According to vdW-DF-C09, monoclinic ordered Mg₀.₂₅Hg₀.₂₅Zn₀.₅Se₀.₅S₀.₅ (space group Cm) has a ΔH_mix relative to MgHgZn₂Se₄ (Cm) and MgHgZn₂S₄ (Cm) of 3.311 meV/atom.